Simulation summary

Nb4Ta3 (I4/mmm)
functional: GGA-PBEsol
bulk elastic modulus: 193 GPa

Ca3La3As2PS3 (Cm)
functional: HISS
computed energy gap: 1.54 eV

CdNiPbPt (F-43m)
functional: SevenNet-0 (machine-learned potential)
remark: without LO-TO splitting
highest phonon wavenumber at q = 0 (without LO–TO splitting): 116 cm⁻¹

CsS2V (C2/c), -3% [010] uniaxial strain, lateral dimensions fixed
functional: HSE06 hybrid DFT
largest atomic spin magnetic moment: 0.015 Bohr magnetons